Calculated properties

crystal; symmetry; functional; density of states within about 0.4 eV of the Fermi level [states/eV per atom]
TaRhZn2; P4mm; PBEsol; 0.468